Calculated properties

## CoMnAs (F-43m)
r²SCAN results
largest atomic moment: 3.45 μB
magnetisation: 0.82 T
size of the spin polarisation at Fermi level: 98 %
lead of parallel spins over the best other order: 105.8 meV per magnetic atom

## CsCl-type GaRh
r2SCAN+rVV10 results
calculated band gap: 0.0 eV

## Y4Co3Ni (Cc)
r²SCAN results
density: 5.93 g/cm³
energy above competing phases: 38 meV/atom
cohesive energy: 4.56 eV/atom
states at Fermi level: 0.46 per eV per atom

## GaGe3N5 (C2/m)
r²SCAN results
formation energy: -0.2 eV per atom